Within r²SCAN shifted to the HSE06 gap, triclinic CaPa(PO<sub>4</sub>)<sub>2</sub> (P-1, no. 2) is found to have a photon energy hν at the 1 per micron onset of direct absorption of 3.18 eV, a calculated optical absorption onset relative to E<sub>g</sub> of 0.07 eV, a photon energy hν at the 10 per micron onset of direct absorption of 6.45 eV, a coefficient of direct absorption for 589 nm light of 0.00 per μm and a limiting efficiency of a 0.5-micrometre-thick solar cell based on the direct absorption spectrum of 1.6 %. Within r2SCAN meta-GGA, tetragonal VFe<sub>3</sub>Ni<sub>4</sub> (I4/mmm, no. 139) is found to have an imaginary part of the dielectric constant due to interband transitions at 3 eV of 21 and an imaginary part of the dielectric constant due to interband transitions at 5 eV of 5.8. hexagonal FrNiI<sub>3</sub> (P6<sub>3</sub>/mmc, no. 194) was studied in r²SCAN+U+rVV10, where its electron DOS mass m<sub>de</sub> equals 5.2 m0, its CB effective density of states at 300 K equals 3e+20 per cm³, its energy offset of the next same-spin conduction band equals 0.00 eV, its effective mass of a hole (m*<sub>h</sub>) equals 1.3 m0, its m<sub>dh</sub>* equals 1.2 m0 and its VB effective density of states at 300 K equals 3.2e+19 per cm³. monoclinic BiMgCoO<sub>5</sub> (P2<sub>1</sub>/c, no. 14) was studied in r²SCAN+U, where its O 2p orbital occupancy per atom equals 5.1 and its mean energy of the filled oxygen 2p states measured from the valence band edge equals -2.43 eV. tetragonal ordered RhGa<sub>0.8</sub>Al<sub>0.2</sub> (P4/mmm, no. 123) was studied in r2SCAN meta-GGA, where its average Bader volume of Rh equals 17.3 Å3, its average Bader volume of Ga equals 10.8 Å3 and its average Bader volume of Al equals 5.1 Å3. monoclinic Ca<sub>2</sub>N<sub>2</sub>Br (C2/c, no. 15) was studied in r2SCAN meta-GGA, where its imaginary part of the dielectric constant due to interband transitions at 0.5 eV equals 3.8, its imaginary part of the dielectric constant due to interband transitions at 0.75 eV equals 2.3, its imaginary part of the dielectric constant due to interband transitions at 1 eV equals 0.99, its imaginary part of the dielectric constant due to interband transitions at 1.25 eV equals 0.56, its imaginary part of the dielectric constant due to interband transitions at 1.5 eV equals 0.46 and its imaginary part of the dielectric constant due to interband transitions at 2 eV equals 0.00. Within r2SCAN meta-GGA, orthorhombic AgBiPdS<sub>3</sub> (P2<sub>1</sub>2<sub>1</sub>2<sub>1</sub>, no. 19) is found to have an electron band mass of 0.96 m0. tetragonal La<sub>2</sub>MnIr<sub>3</sub>Ge<sub>4</sub> (P-4m2, no. 115) was studied in r2SCAN meta-GGA, where its N(E<sub>F</sub>) including spin-orbit coupling equals 0.56 per eV per atom.